Calculated properties

Al4TeSe2S [P3m1] by MACE-MPA-0+D3(BJ) (machine-learned potential) → polycrystalline shear modulus in the Voigt-Reuss-Hill approximation 14.76 GPa, Young's modulus E in the Hill approximation 37.69 GPa, elastic constant C11 61.12 GPa, elastic constant C12 20.60 GPa, elastic constant C13 14.70 GPa, elastic constant C33 38.77 GPa